Q: What does HSE06 at r2SCAN's lattice give for the O_{i}–O_{i} complex in baddeleyite-type hafnium oxide (charge +2, C1 symmetry, local vibrational mode: the only one, mainly a stretch of O-O) (remark: its lab check passed, but had no case like this)?
A: The harmonic frequency calculated in the 96-atom host supercell with one k-point is 980 cm-1.

Q: What does rev-vdW-DF2 give for the band of the symmetric C-H stretch of CH2 bonded to C and Si (mixed with the C-H stretch of CH2 bonded to two C; one mode per cell) at the reacting site after the step Si-H* + Si(nPr)(OMe)3 → Si-Si(nPr)(OMe)2* + MeOH on (2×1)-reconstructed Si(100) surface with each dimer atom capped by a single H (cell area 1.2 nm²) (remark: the product may have lower forms)?
A: The harmonic vibrational frequency is 2916 cm-1.

Task: estimate the PBEsol result for the band of the antisymmetric C-H stretch of CH3 bonded to In (4 modes per cell) at the reacting site after the step O-H* + InMe3 → O-InMe2* + CH4 on α-cristobalite SiO2(101) surface with 4.9 single silanol groups per nm² (cell area 1.6 nm²) (remark: such values missed their lab check in r2SCAN+rVV10; the product may have lower forms).
Answer: intensity-weighted centroid of the harmonic frequencies 3074 cm-1

Q: What does HSE06 at r2SCAN's lattice give for the N_{O}–v_{In} complex in InGaZnO4 (IGZO) (space group P2/m, #10) (Ga and Zn ordered in rows, charge +4, C1 symmetry, local vibrational mode: the 3rd highest of 5, mainly a stretch of O-N) (remark: its lab check passed, but had no case like this; the structure may be metastable in r2SCAN)?
A: The harmonic frequency is 1104 cm-1.

Task: estimate the ωB97X-D3(BJ) result for gaseous TaO2Br (name: bromodioxotantalum).
Answer: harmonic vibrational frequency of mode 1 of 6 (ascending order) 129 cm-1, harmonic vibrational frequency of mode 2 of 6 (ascending order) 155 cm-1, harmonic vibrational frequency of mode 3 of 6 (ascending order) 266 cm-1, harmonic vibrational frequency of mode 4 of 6 (ascending order) 353 cm-1, harmonic vibrational frequency of mode 5 of 6 (ascending order) 969 cm-1 and harmonic vibrational frequency of mode 6 of 6 (ascending order) 1033 cm-1

Q: What does r2SCAN+rVV10 give for the band of the bend of CH bonded to three Si (2 modes per cell) at the reacting site after the step SiH4(g) → SiH3* + H* (at an atom of a step's edge and the lower terrace's nearest (bare Si and bare C); with very narrow terraces) on otherwise H-covered 4H-SiC(000-1) with bilayer steps (2.6 nm² cell) (remark: the product may have lower forms)?
A: The intensity-weighted centroid of the harmonic frequencies is 958 cm-1 and the ω_harm (D in place of H) is 827 cm-1.

Q: What does rev-vdW-DF2 give for the band of the N-C stretch of CH2 bonded to C and N (mixed with the N-C stretch of CH3 bonded to N; skeletal bend at Hf bonded to Ge and three N; one mode per cell) at the reacting site after the step Ge-H* + Hf(NEtMe)4 → Ge-Hf(NEtMe)3* + HNEtMe on Ge(100)-(2×1), with one H on each dimer atom (1.3 nm² cell) (remark: the product may have lower forms)?
A: The harmonic vibrational frequency is 1147 cm-1.

Task: estimate the PBEsol result for the band of the rock of CH3 bonded to N (the 4th highest in wavenumber of 4 such; one mode per cell) at the reacting site after the step N-H* + SiMe2(NMe2)2 → N-SiMe2(NMe2)* + HNMe2 on β-Si3N4(0001) with 6.0 NH2 and 6.0 NH per nm² (1.5 nm² cell) (remark: such values missed their lab check in r2SCAN+rVV10; the product may have lower forms).
Answer: harmonic vibrational frequency 1038 cm-1

Task: estimate the r2SCAN+rVV10 result for the band of the rock of CH3 bonded to N (mixed with the bend of OH bonded to two Al; the 2nd highest in wavenumber of 3 such; 2 modes per cell) at the reacting site after the step O-H* + SiMe2(NMe2)2 → O-SiMe2(NMe2)* + HNMe2 on (0001)-oriented α-Al2O3 with a hydroxylated surface (15.3 bridging OH sites/nm²) (cell area 1.4 nm²) (remark: such values missed their lab check in r2SCAN+rVV10; the product may have lower forms).
Answer: intensity-weighted centroid of the harmonic frequencies 1174 cm-1 and ω_harm (D in place of H) 908 cm-1

Q: What does PBEsol at r2SCAN's lattice give for the H_{i}–O_{i} complex in monoclinic zirconia (charge +1, at a 3-fold site of O, C1 symmetry, local vibrational mode: the 3rd highest of 3, a bend or wag of H across its bond to O)?
A: The harmonic frequency is 862 cm-1.

Task: estimate the r²SCAN result for the Al_{Ga}–H_{i} complex in wurtzite gallium nitride (charge +1, Cs symmetry, local vibrational mode: the 5th highest of 6, in a phonon gap) (remark: its lab check passed, but had no case like this).
Answer: harmonic frequency 397 cm-1

Q: What does ωB97X-D3(BJ) give for gaseous ZrFCl⁺ (doublet, cation of: chlorofluorozirconium)?
A: The harmonic vibrational frequency of mode 1 of 3 (ascending order) is 109 cm-1, the harmonic vibrational frequency of mode 2 of 3 (ascending order) is 470 cm-1 and the harmonic vibrational frequency of mode 3 of 3 (ascending order) is 742 cm-1.